crystal & space group & case & method & remark & surface energy [J/m2] \\
\hline
tetragonal LaNaRb2F6(100) slab & I4/m, no. 87 & 6.3-Å-thick slab & PET-MAD-S 1.6 (machine-learned potential) & - & 0.37 \\
Pb2CdSeTe2 & C2/m & (110) surface, 8.3 Å film & PET-OMat-S (machine-learned potential) & - & 0.14 \\
tetragonal Pt4Rh5(001) slab & I4/mmm, no. 139 & 7.7-Å-thick slab & HSE06 hybrid DFT & doubtful: it includes the strain energy of another functional's geometry & 2.36 \\
cubic RhMn3(111) slab & Pm-3m, no. 221 & 6.2-Å-thick slab & PET-OMat-S (machine-learned potential) & - & 2.17 \\
monoclinic Ga2SSe2(010) slab & Cm, no. 8 & 9.4-Å-thick slab & optPBE-vdW & doubtful: it includes the strain energy of another functional's geometry & 0.44 \\
tetragonal PtIr5(110) slab & P4/mmm, no. 123 & 5.8-Å-thick slab & PET-OMAD-S (machine-learned potential) & - & 2.86 \\
CaPt6B2 & P6/mmm & (10-11) surface, 7.2 Å film & r2SCAN meta-GGA & - & 1.79 \\
orthorhombic GaRhY(010) slab & Pnma, no. 62 & 8.5-Å-thick slab & HISS & doubtful: it includes the strain energy of another functional's geometry & 1.49 \\